Calculated properties

Calculations on Pb2KCs3O6 (No. 6) with DFT (LDA) (remark: doubtful: it includes the strain energy of another functional's geometry) yield an energy of mixing from Cs2PbO3 and K2PbO3 in the Cmcm structure of 5.262 meV/atom.
Calculations on PbKCsO3 (No. 11) with DFT-PBEsol (remark: doubtful: the cell and its end members may not have kept one structure) yield an energy of mixing from Cs2PbO3 and K2PbO3 in the Cmcm structure of -19.75 meV/atom.